Q: What does HSE06 give for the (0 1 0) facet of ordered AlP0.75As0.25 (Cm, No. 8) (3.9 Å film)?
A: The calculated direct band gap is 3.030 eV.

Q: What does HSE06@PBE give for Cd4S3Se (P3m1)?
A: The calculated direct band gap is 1.552 eV.

Task: estimate the PBE result for the (100) surface of HfSnO4 (P-421m) (4.8 Å film).
Answer: calculated direct band gap 2.314 eV

Task: estimate the HSE06 result for the (11-20) facet of B2NP (P3m1, No. 156) (5.8 Å film).
Answer: calculated direct band gap 1.875 eV

Q: What does HSE03 give for the (1 0 0) facet of HfWO4 (P21, No. 4) (9.8 Å film)?
A: The calculated direct band gap is 0.867 eV.

Task: estimate the optB86b-vdW result for a 2D form of ordered In0.5Ga0.5Se (P63mc, No. 186) (4 layers).
Answer: calculated direct band gap 0.641 eV

Q: What does HSE06@PBE give for the (11-20) surface of Ga2AlP3 (P3m1) (5.8 Å film)?
A: The calculated direct band gap is 1.406 eV.

Task: estimate the HSE06@PBE result for the (0 1 0) facet of ordered Ge0.5Si0.5O2 (P21212, No. 18) (4.7 Å film).
Answer: calculated direct band gap 5.643 eV